DFT results

Formula; Space group; System; Method; Remark; Result
calcium metagermanate; #15; (10-1)-oriented surface; HSE06, as a correction to r2SCAN; -; "electron affinity (EA) from the HSE06 hybrid functional 3.46 eV; HSE06 depth of the valence band maximum below the vacuum level 8.60 eV"
Sc2SnO5; #15; (310)-oriented surface; HSE06, as a correction to r2SCAN; about 0.5 eV less on a face of like energy; "electron affinity (EA) from the HSE06 hybrid functional 2.37 eV; HSE06 depth of the valence band maximum below the vacuum level 7.49 eV"
Lu2Te4O11; #15; (001)-oriented surface; HSE06, as a correction to r2SCAN; -; "electron affinity (EA) from the HSE06 hybrid functional 1.42 eV; HSE06 depth of the valence band maximum below the vacuum level 6.13 eV"
Pr3Re2O9; P-1; (10-2) surface; HSE06, as a correction to r2SCAN; 4f levels left out; "electron affinity (EA) from the HSE06 hybrid functional 4.12 eV; HSE06 depth of the valence band maximum below the vacuum level 5.35 eV"
3R-copper gallium oxide; -; (01-12)-oriented surface; HSE06, as a correction to r2SCAN; -; "electron affinity (EA) from the HSE06 hybrid functional 3.35 eV; HSE06 ionization potential of the most stable surface 5.80 eV"
tricalcium aluminate; #139; (001)-oriented surface; HSE06, as a correction to r2SCAN; -; "electron affinity (EA) from the HSE06 hybrid functional 0.89 eV; HSE06 ionization potential of the most stable surface 5.09 eV"
ZnTa2O6; P42/mnm; (110) surface; HSE06, as a correction to r2SCAN; -; "electron affinity (EA) from the HSE06 hybrid functional 3.91 eV; HSE06 depth of the valence band maximum below the vacuum level 8.41 eV"
BaBe2Si2O7; #31; (010)-oriented surface; HSE06, as a correction to r2SCAN; about 0.6 eV less on a face of like energy; "electron affinity (EA) from the HSE06 hybrid functional 0.12 eV; HSE06 depth of the valence band maximum below the vacuum level 7.75 eV"
RaSm2W4O16; C2/c; (001) surface; HSE06, as a correction to r2SCAN; 4f levels left out; "electron affinity (EA) from the HSE06 hybrid functional 1.41 eV; HSE06 ionization potential of the most stable surface 6.93 eV"
TlBO3; R-3c; (10-14) surface; HSE06, as a correction to r2SCAN; -; "electron affinity (EA) from the HSE06 hybrid functional 5.66 eV; HSE06 depth of the valence band maximum below the vacuum level 7.96 eV"
barium metaniobate; #225; (100)-oriented surface; HSE06, as a correction to r2SCAN; the crystal distorts in a learned potential; "electron affinity (EA) from the HSE06 hybrid functional 3.29 eV; HSE06 ionization potential of the most stable surface 6.05 eV"
spinel zinc gallate; -; (100)-oriented surface; HSE06, as a correction to r2SCAN; -; "electron affinity (EA) from the HSE06 hybrid functional 3.17 eV; HSE06 depth of the valence band maximum below the vacuum level 7.57 eV"
Al2Te4O11; #14; (10-2)-oriented surface; HSE06, as a correction to r2SCAN; -; "electron affinity (EA) from the HSE06 hybrid functional 2.09 eV; HSE06 depth of the valence band maximum below the vacuum level 6.16 eV"
Sn2Nb2O7; #36; (010)-oriented surface; HSE06, as a correction to r2SCAN; the crystal distorts in a learned potential; "electron affinity (EA) from the HSE06 hybrid functional 3.94 eV; HSE06 ionization potential of the most stable surface 6.35 eV"
HfZr3O8; #2; (112)-oriented surface; HSE06, as a correction to r2SCAN; -; "electron affinity (EA) from the HSE06 hybrid functional 2.57 eV; HSE06 depth of the valence band maximum below the vacuum level 7.86 eV"
calcium metaniobate; #200; (111)-oriented surface; HSE06, as a correction to r2SCAN; "about 2.3 eV less on a face of like energy; the crystal distorts in a learned potential"; "electron affinity (EA) from the HSE06 hybrid functional 5.20 eV; HSE06 ionization potential of the most stable surface 8.44 eV"
zinc metasilicate ilmenite; -; (0001)-oriented surface; HSE06, as a correction to r2SCAN; -; "electron affinity (EA) from the HSE06 hybrid functional 0.94 eV; HSE06 ionization potential of the most stable surface 6.88 eV"
TlHPO3; #14; (100)-oriented surface; HSE06, as a correction to r2SCAN; -; "electron affinity (EA) from the HSE06 hybrid functional 1.66 eV; HSE06 depth of the valence band maximum below the vacuum level 6.18 eV"